{"compound": "HfAl8", "space_group": "I4/mmm", "method": "DFT (PBEsol)", "density of states within about 0.2 eV of the Fermi level [states/eV per atom]": 0.466}
{"compound": "Fe4 Ge1 P3 Sr2", "space_group": "Amm2", "system": "+2.25% shear strain between [100] and [010]", "method": "DFT (PBEsol)", "density of states within about 0.2 eV of the Fermi level [states/eV per atom]": 0.533, "energy relative to the unstrained cell [meV/atom]": 2.088, "shear stress [GPa]": 1.854}
{"compound": "RePd2Co", "space_group": "I4/mmm", "system": "on the lattice of MnPd2Co", "method": "DFT (PBEsol)", "density of states within about 0.2 eV of the Fermi level [states/eV per atom]": 1.188, "mean Fermi velocity [10⁵ m/s]": 2.958, "spin polarisation near the Fermi level [%]": -20.62, "largest spin moment on one atom [μB]": 0.575, "orbital moment of the most magnetic element [μB]": 0.074}
{"compound": "Cu2 Li2 Pd1", "space_group": "R-3m", "system": "on the lattice of PdCu2Zn2", "method": "GAM", "density of states within about 0.2 eV of the Fermi level [states/eV per atom]": 0.275}
{"compound": "F6 Os1 Pb1", "space_group": "R-3m", "method": "DFT (LDA)", "remark": "doubtful: the average over energy may be far from the value at the Fermi level itself, and can even change the other way", "density of states within about 0.2 eV of the Fermi level [states/eV per atom]": 0.853}
{"compound": "Au4 Mn1 Te4", "space_group": "I-42m", "method": "AM05", "density of states within about 0.2 eV of the Fermi level [states/eV per atom]": 0.442, "spin polarisation near the Fermi level [%]": 27.06, "largest spin moment on one atom [μB]": 3.989}
{"compound": "Ca1 Cu3 O4", "space_group": "Cmmm", "system": "-0.5% uniaxial strain along [010]", "method": "DFT (PBEsol)", "density of states within about 0.2 eV of the Fermi level [states/eV per atom]": 0.322, "spin polarisation near the Fermi level [%]": -0.20, "largest spin moment on one atom [μB]": 0.139}
{"compound": "MoCr3Al2C2", "space_group": "P3m1", "system": "-0.5% biaxial strain in the (10-10) plane", "method": "DFT (PBEsol)", "density of states within about 0.2 eV of the Fermi level [states/eV per atom]": 0.738, "energy relative to the unstrained cell [meV/atom]": 0.772, "mean in-plane stress, positive in tension [GPa]": -2.245}
{"compound": "Cd1 Pt5", "space_group": "Cmmm", "method": "hybrid DFT (HSE06)", "density of states within about 0.2 eV of the Fermi level [states/eV per atom]": 0.633}
{"compound": "Hf3Ni3Ge2Si", "space_group": "P-62m", "system": "+2.4% biaxial strain in the (10-10) plane", "method": "DFT (PBEsol)", "density of states within about 0.2 eV of the Fermi level [states/eV per atom]": 0.505, "energy relative to the unstrained cell [meV/atom]": 13.36, "mean in-plane stress, positive in tension [GPa]": 5.921}
{"compound": "Cr2 Nb6 Sn1", "space_group": "Imm2", "system": "-1.5% biaxial strain in the (001) plane", "method": "DFT (PBEsol)", "density of states within about 0.2 eV of the Fermi level [states/eV per atom]": 1.013, "energy relative to the unstrained cell [meV/atom]": 6.255, "mean in-plane stress, positive in tension [GPa]": -3.880}
{"compound": "Ge2 Ru1 V5", "space_group": "P-4m2", "system": "-0.8% uniaxial strain along [100]", "method": "HSE03", "density of states within about 0.2 eV of the Fermi level [states/eV per atom]": 0.417, "energy relative to the unstrained cell [meV/atom]": 0.902, "uniaxial stress, positive in tension [GPa]": -2.814}
{"compound": "ordered Cd0.5Hg0.5Te", "space_group": "P4/mmm", "method": "LDA (VWN)", "density of states within about 0.2 eV of the Fermi level [states/eV per atom]": 0.508, "mean Fermi velocity [10⁵ m/s]": 6.559}
{"compound": "Co3 Mo2 Rh3", "space_group": "Amm2", "method": "TM", "density of states within about 0.2 eV of the Fermi level [states/eV per atom]": 0.633, "spin polarisation near the Fermi level [%]": -3.97, "largest spin moment on one atom [μB]": 0.863}
{"compound": "Cu2 Pb1 Te3", "space_group": "Imm2", "method": "DFT (PBEsol)", "density of states within about 0.2 eV of the Fermi level [states/eV per atom]": 0.554, "shear modulus (Hill average) [GPa]": 13.23, "Young's modulus (Hill average) [GPa]": 36.48, "Poisson's ratio (Hill average)": 0.379, "longitudinal speed of sound in a polycrystal [km/s]": 3.144, "transverse speed of sound in a polycrystal [km/s]": 1.388}
{"compound": "Ba4 Fe1", "space_group": "Pm-3m", "method": "hybrid DFT (HSE06)", "density of states within about 0.2 eV of the Fermi level [states/eV per atom]": 0.585, "spin polarisation near the Fermi level [%]": -11.28, "elastic constant C11 [GPa]": 6.93, "elastic constant C12 [GPa]": 19.37, "elastic constant C44 [GPa]": 9.48, "largest spin moment on one atom [μB]": 3.088}
{"compound": "Ir1 O4 W1", "space_group": "Cmmm", "system": "-1% biaxial strain in the (100) plane", "method": "DFT (PBEsol)", "density of states within about 0.2 eV of the Fermi level [states/eV per atom]": 0.255, "energy relative to the unstrained cell [meV/atom]": 4.693, "mean in-plane stress, positive in tension [GPa]": -6.653}
{"compound": "B20 manganese monosilicide", "system": "-1% biaxial strain in the (110) plane", "method": "DFT (r2SCAN)", "density of states within about 0.2 eV of the Fermi level [states/eV per atom]": 0.449, "spin polarisation near the Fermi level [%]": 6.72, "largest spin moment on one atom [μB]": 2.153, "measured": "unstrained MnSi (B20, P213): ordered moment 0.4 μB (for Mn, approximate, helical ordered state)"}
{"compound": "Ge1 S2 Se2 Zn3", "space_group": "Cmmm", "method": "hybrid DFT (HSE06)", "density of states within about 0.2 eV of the Fermi level [states/eV per atom]": 0.073}
{"compound": "Cd5Li4", "space_group": "I4/mmm", "method": "GAM", "remark": "doubtful", "density of states within about 0.2 eV of the Fermi level [states/eV per atom]": 0.306}
{"compound": "Bi2 In1 Se4", "space_group": "R-3m", "method": "hybrid DFT (HSE06)", "density of states within about 0.2 eV of the Fermi level [states/eV per atom]": 0.577}
{"compound": "Ag4 Al1 Sc5", "space_group": "P4/mmm", "system": "-0.75% biaxial strain in the (100) plane", "method": "DFT (PBEsol)", "density of states within about 0.2 eV of the Fermi level [states/eV per atom]": 0.775, "energy relative to the unstrained cell [meV/atom]": 0.593, "mean in-plane stress, positive in tension [GPa]": -0.645}
{"compound": "Co1 Mn1 Zn2", "space_group": "P4/mmm", "method": "DFT (r2SCAN)", "density of states within about 0.2 eV of the Fermi level [states/eV per atom]": 0.405, "mean Fermi velocity [10⁵ m/s]": 5.417, "spin polarisation near the Fermi level [%]": -32.31, "largest spin moment on one atom [μB]": 3.648, "orbital moment of the most magnetic element [μB]": 0.002}
{"compound": "Ag4 Al1 Cu3", "space_group": "I4/mmm", "system": "on the lattice of Pt4Cu3Al", "method": "hybrid DFT (HSE06)", "density of states within about 0.2 eV of the Fermi level [states/eV per atom]": 0.233}
{"compound": "Y2Re2CSi2", "space_group": "C2/m", "system": "at 12 GPa", "method": "LAK", "density of states within about 0.2 eV of the Fermi level [states/eV per atom]": 0.482}
{"compound": "cubic SrVO3", "method": "DFT (LDA)", "density of states within about 0.2 eV of the Fermi level [states/eV per atom]": 0.322}
{"compound": "Au1 La1", "space_group": "P63/mmc", "system": "on the lattice of LaPt", "method": "r2SCAN+rVV10", "density of states within about 0.2 eV of the Fermi level [states/eV per atom]": 1.192, "mean Fermi velocity [10⁵ m/s]": 3.208}
{"compound": "Hg1 Ir7", "space_group": "Fm-3m", "system": "-1.5% biaxial strain in the (111) plane", "method": "MS2", "density of states within about 0.2 eV of the Fermi level [states/eV per atom]": 0.971, "energy relative to the unstrained cell [meV/atom]": 15.14, "mean in-plane stress, positive in tension [GPa]": -11.41}
{"compound": "Cr3 Ta2", "space_group": "I4/mmm", "system": "on the lattice of V2Cr3", "method": "DFT (PBEsol)", "density of states within about 0.2 eV of the Fermi level [states/eV per atom]": 0.549}
{"compound": "Co4 Ni1 Rh3", "space_group": "P4mm", "method": "DFT (PBEsol)", "density of states within about 0.2 eV of the Fermi level [states/eV per atom]": 1.441, "spin polarisation near the Fermi level [%]": -22.59, "largest spin moment on one atom [μB]": 1.662}
{"compound": "Ti5Te4", "space_group": "I4/m", "system": "at 1.5 GPa", "method": "DFT (r2SCAN)", "remark": "doubtful: the average over energy may be far from the value at the Fermi level itself, and can even change the other way", "density of states within about 0.2 eV of the Fermi level [states/eV per atom]": 0.703}
{"compound": "Cu2 Mo1 Ti3", "space_group": "P-3m1", "method": "DFT (PBEsol)", "density of states within about 0.2 eV of the Fermi level [states/eV per atom]": 1.085}